First-principles data

formula & theory & remark & result \\
\hline
the reaction CH3C(CH2)CH3* → CH3C(CH2)CH2* + H* on Ru(10-11) & harmonic transition-state theory on RPBE//rev-vdW-DF2 & - & log10(k$_{f}$/s⁻¹) at 200 °C 10.0; log10(k$_{f}$/s⁻¹) at 300 °C 10.5; log10(k$_{f}$/s⁻¹) at 400 °C 10.8; log10 of the reverse rate coefficient in s⁻¹ per surface site at 300 °C, for unit coverages of the reacting species 6.0; common logarithm of the reaction probability per molecule striking the surface from the gas at 300 °C -3.8 \\
the reaction Ta(N(CH3)2)* → Ta(CH3NCH2)* + H* on N-terminated ε-TaN(10-11) & harmonic transition-state theory on rev-vdW-DF2 & this method missed its lab check on barriers; the barrier may be too low, as DFT didn't follow the whole path & log10(k$_{f}$/s⁻¹) at 200 °C 8.4; log10(k$_{f}$/s⁻¹) at 300 °C 9.1; log10(k$_{f}$/s⁻¹) at 400 °C 9.6; log10 of the reverse rate coefficient in s⁻¹ per surface site at 300 °C, for unit coverages of the reacting species -0.1 \\
dissociation of adsorbed CCHCHCHCHCC into adsorbed CCCHCHCHCC and H on Mo(110) & harmonic transition-state theory on rev-vdW-DF2 & this method missed its lab check on barriers & log10(k$_{f}$/s⁻¹) at 200 °C 4.8; log10(k$_{f}$/s⁻¹) at 300 °C 6.3; log10(k$_{f}$/s⁻¹) at 400 °C 7.3; log10 of the reverse rate coefficient in s⁻¹ per surface site at 300 °C, for unit coverages of the reacting species 3.2 \\
reaction HBr* + O* → OH* + Br* on Si-terminated hexagonal MoSi2(10-11) & harmonic transition-state theory on RPBE//rev-vdW-DF2 & - & log10 of the site-normalized forward rate constant in s⁻¹ at unit coverages, 200 °C 10.1; log10 of the site-normalized forward rate constant in s⁻¹ at unit coverages, 300 °C 10.4; log10 of the site-normalized forward rate constant in s⁻¹ at unit coverages, 400 °C 10.7 \\
the reaction Ti(CH3)2Cp2* → Ti(CH2)(CH3)Cp2* + H* on Si-terminated C54-TiSi2(111) & harmonic transition-state theory on rev-vdW-DF2 & this method missed its lab check on barriers & log10(k$_{f}$/s⁻¹) at 200 °C 8.0; log10(k$_{f}$/s⁻¹) at 300 °C 8.7; log10(k$_{f}$/s⁻¹) at 400 °C 9.2; log10 of the reverse rate coefficient in s⁻¹ per surface site at 300 °C, for unit coverages of the reacting species 4.2; common logarithm of the reaction probability per molecule striking the surface from the gas at 300 °C -3.2 \\
the reaction IrO(MeCp)* → IrO* + (MeCp)* on Ir(211) & harmonic transition-state theory on RPBE//rev-vdW-DF2 & - & log10(k$_{f}$/s⁻¹) at 200 °C 8.3; log10(k$_{f}$/s⁻¹) at 300 °C 9.1; log10(k$_{f}$/s⁻¹) at 400 °C 9.7; log10 of the reverse rate coefficient in s⁻¹ per surface site at 300 °C, for unit coverages of the reacting species -2.0 \\
the reaction Pt(MeCp)(CH3)2* → Pt(CH3)2* + (MeCp)* on Si-terminated PtSi(011) (axes b < a < c) & harmonic transition-state theory on RPBE//rev-vdW-DF2 & the barrier may be far too high, as the path may not begin at the reactant's lowest pose & log10(k$_{f}$/s⁻¹) at 200 °C 9.3; log10(k$_{f}$/s⁻¹) at 300 °C 9.9; log10(k$_{f}$/s⁻¹) at 400 °C 10.4 \\
Rh(CH$_{2}$CHCH$_{2}$)(CO)$_{2}$* + O* → Rh(CH$_{2}$CHCH$_{2}$)(CO)* + CO$_{2}$* on Rh(211) & harmonic transition-state theory on optB88-vdW//rev-vdW-DF2 & the same calculation in rev-vdW-DF2 missed its lab check on barriers; the saddle is only one stage's, and another may be higher; DFT didn't follow the whole path & log10 of the site-normalized forward rate constant in s⁻¹ at unit coverages, 200 °C -2.8; log10 of the site-normalized forward rate constant in s⁻¹ at unit coverages, 300 °C -0.1; log10 of the site-normalized forward rate constant in s⁻¹ at unit coverages, 400 °C 1.9; log10 of the reverse rate coefficient in s⁻¹ per surface site at 300 °C, for unit coverages of the reacting species 3.7 \\